First-principles data

HSE06 hybrid DFT gives a beryllium–beryllium defect pair (Be_B–Be_B) in hexagonal BN (at the measured lattice, charge -1, spin 1/2, about C2 symmetry, nucleus: B with 3 N at 1.41 to 1.44 Å, 1.41 Å from the atom with the most spin) a boron-11 quadrupole coupling constant (QCC) of 3.88 MHz, an asymmetry parameter η of 0.06, an integrated spin magnetization in the atom's Voronoi volume of 0.006 electrons, a s-projected spin magnetization within the atom's PAW sphere of -0.005 electrons and an atomic p spin population ρp (PAW sphere) of -0.010 electrons.